Simulation summary

* Al3Zr (I4/mmm), free-standing 1.27 nm thick (110) film, D023 structure, 9 atomic layers, both faces Al-terminated: r²SCAN (remark: this method missed its lab check on elements' work functions) Φ 4.14 eV